Calculated properties

According to r2SCAN+U, tetragonal CaF6NiZn (P4_2nm) has a rms displacement at 298 K (F, c) of 0.100 Å and a rms displacement at 298 K (F, perpendicular to c) of 0.124 Å.
At the r²SCAN level, hexagonal In2Pt3 (P6_3/mmc) shows a rms displacement at 298 K (Pt, c) of 0.078 Å, a rms displacement at 298 K (Pt, perpendicular to c) of 0.074 Å, a rms displacement at 298 K (In, c) of 0.080 Å and a rms displacement at 298 K (In, perpendicular to c) of 0.082 Å.